Compound & Symmetry & Case & Theory & Remark & Result \\
\hline
LuCu4Au & F-43m & - & vdW-DF & - & density of states within about 0.2 eV of the Fermi level 0.538 states/eV per atom \\
Rh2NiIn4 & I4/mmm & - & r2SCAN+rVV10 & - & density of states within about 0.2 eV of the Fermi level 0.497 states/eV per atom \\
Ca2Co3Au & R-3m & - & LDA & - & density of states within about 0.2 eV of the Fermi level 0.956 states/eV per atom; spin polarisation near the Fermi level -42.07 %; largest spin moment on one atom 1.157 μB \\
orthorhombic Zr4NiCu & Cmmm, #65 & - & PBEsol & - & density of states within about 0.2 eV of the Fermi level 0.765 states/eV per atom; shear modulus (Hill average) 46.23 GPa; Young's modulus (Hill average) 123.4 GPa; Drude plasma energy (mean over directions) 3.749 eV; resistivity times mean free path, ρλ (mean over directions) 15.45 10⁻¹⁶ Ω m²; Poisson's ratio (Hill average) 0.335 \\
hexagonal HfZrCS & P6_3mc, #186 & - & r2SCAN & - & density of states within about 0.2 eV of the Fermi level 0.197 states/eV per atom \\
rhombohedral BaCu2Al & R-3m, #166 & [0001] axis strained uniaxially by +2.25% & r2SCAN & - & density of states within about 0.2 eV of the Fermi level 0.467 states/eV per atom; mean Fermi velocity 6.220 10⁵ m/s; energy relative to the unstrained cell 2.771 meV/atom; uniaxial stress, positive in tension 1.795 GPa \\
MgY2Li & P4mm & - & vdW-DF & - & density of states within about 0.2 eV of the Fermi level 1.214 states/eV per atom; mean Fermi velocity 2.143 10⁵ m/s \\
trigonal InGa3NSb3 & P3m1, #156 & - & PBEsol & - & density of states within about 0.2 eV of the Fermi level 0.266 states/eV per atom \\
cubic ordered Mn3In0.5Ga0.5C & Fm-3m, #225 & - & PBEsol+SOC & - & density of states within about 0.2 eV of the Fermi level 1.133 states/eV per atom; largest spin moment on one atom 2.672 μB; largest orbital moment on one atom, in size 0.037 μB \\
RhIrCu6 & P4/mmm & - & GAM & doubtful & density of states within about 0.2 eV of the Fermi level 0.829 states/eV per atom \\
orthorhombic Ru2CuNi & Pmm2, #25 & constrained to the Ru2PtNi lattice & PBEsol & - & density of states within about 0.2 eV of the Fermi level 1.004 states/eV per atom; mean Fermi velocity 3.240 10⁵ m/s; Drude plasma energy (mean over directions) 5.275 eV; resistivity times mean free path, ρλ (mean over directions) 7.035 10⁻¹⁶ Ω m² \\
frohbergite (iron ditelluride) & - & under 1.5 GPa & LDA & - & density of states within about 0.2 eV of the Fermi level 0.118 states/eV per atom \\
tetragonal YScSi & P4/nmm, #129 & - & mBEEF & - & density of states within about 0.2 eV of the Fermi level 0.642 states/eV per atom \\
delta-Al3Ni2 & P-3m1, #164 & applied [0001]–[11-20] shear of +1.5% & r2SCAN & - & density of states within about 0.2 eV of the Fermi level 0.234 states/eV per atom; energy relative to the unstrained cell 0.919 meV/atom; shear stress 1.484 GPa \\
LaY2NO2 & P-3m1 & on the lattice of LaSc2NO2 & LDA & - & density of states within about 0.2 eV of the Fermi level 0.222 states/eV per atom \\
RhPd5 & P4/mmm & -1% biaxial strain in the (100) plane & PBEsol & - & density of states within about 0.2 eV of the Fermi level 1.980 states/eV per atom; energy relative to the unstrained cell 2.803 meV/atom; mean in-plane stress, positive in tension -3.150 GPa \\
indium(II) telluride-II & - & - & LDA & - & density of states within about 0.2 eV of the Fermi level 0.450 states/eV per atom; mean Fermi velocity 10.33 10⁵ m/s \\
Mn2CoZn & P4mm & +1.5% biaxial strain in the (100) plane & LDA & - & density of states within about 0.2 eV of the Fermi level 1.341 states/eV per atom; mean Fermi velocity 1.580 10⁵ m/s; spin polarisation near the Fermi level -28.76 %; largest spin moment on one atom 3.655 μB \\
tetragonal ScB4N5 & I-4m2, #119 & constrained to the AlB4N5 lattice & PBEsol & - & density of states within about 0.2 eV of the Fermi level 0.083 states/eV per atom \\
orthorhombic ordered In0.5Ga0.5P0.5Sb0.5 & Pmn2_1, #31 & - & r2SCAN+rVV10+SOC & - & density of states within about 0.2 eV of the Fermi level 0.017 states/eV per atom \\
LiCo2P2 & I4/mmm & on the lattice of MgCo2P2 & r2SCAN+rVV10 & - & density of states within about 0.2 eV of the Fermi level 0.570 states/eV per atom \\
tetragonal YAuP2 & I-4m2, #119 & constrained to the YNiP2 lattice & HSE06 & - & density of states within about 0.2 eV of the Fermi level 0.174 states/eV per atom; mean Fermi velocity 7.089 10⁵ m/s \\
LuScSe2 & R3m & - & r2SCAN & - & density of states within about 0.2 eV of the Fermi level 0.322 states/eV per atom; mean Fermi velocity 3.070 10⁵ m/s; Drude plasma energy (mean over directions) 2.022 eV; Drude plasma energy (along c) 1.767 eV; resistivity times mean free path, ρλ (mean over directions) 43.72 10⁻¹⁶ Ω m²; resistivity times mean free path, ρλ (in the basal plane) 40.27 10⁻¹⁶ Ω m² \\
tetragonal Cr5Al4Si & P4/mmm, #123 & - & PBEsol & - & density of states within about 0.2 eV of the Fermi level 0.782 states/eV per atom; spin polarisation near the Fermi level -2.67 %; shear modulus (Hill average) 90.55 GPa; Young's modulus (Hill average) 224.1 GPa; elastic constant C11 219.2 GPa; elastic constant C12 114.3 GPa \\
cubic CaAg2In & Fm-3m, #225 & constrained to the YAg2In lattice & LDA (VWN) & - & density of states within about 0.2 eV of the Fermi level 0.432 states/eV per atom \\
Sr3ZnN & Pm-3m & - & mBEEF & - & density of states within about 0.2 eV of the Fermi level 0.684 states/eV per atom \\
tetragonal W2Rh2CuAl3 & P4mm, #99 & - & LAK & - & density of states within about 0.2 eV of the Fermi level 0.495 states/eV per atom \\
orthorhombic Nb3Pd & Cmmm, #65 & - & HSE06 & - & density of states within about 0.2 eV of the Fermi level 0.657 states/eV per atom; mean Fermi velocity 5.166 10⁵ m/s \\
hexagonal HfCoP & P-6m2, #187 & - & r2SCAN & - & density of states within about 0.2 eV of the Fermi level 0.574 states/eV per atom; mean Fermi velocity 3.713 10⁵ m/s; shear modulus (Hill average) 82.31 GPa; Young's modulus (Hill average) 217.3 GPa; elastic constant C11 353.6 GPa; elastic constant C12 206.3 GPa \\
tetragonal Ta8Pd & I4/mmm, #139 & under 3 GPa & HSE06 & - & density of states within about 0.2 eV of the Fermi level 0.553 states/eV per atom \\
Nb2Ru & P-3m1 & at 2 GPa & r2SCAN+D3(BJ) & - & density of states within about 0.2 eV of the Fermi level 0.430 states/eV per atom \\
rhombohedral AISe & R-3m, #166 & [1-100] axis strained uniaxially by +1.5% & LDA & - & density of states within about 0.2 eV of the Fermi level 0.197 states/eV per atom; mean Fermi velocity 3.857 10⁵ m/s; energy relative to the unstrained cell 1.045 meV/atom; uniaxial stress, positive in tension 1.122 GPa \\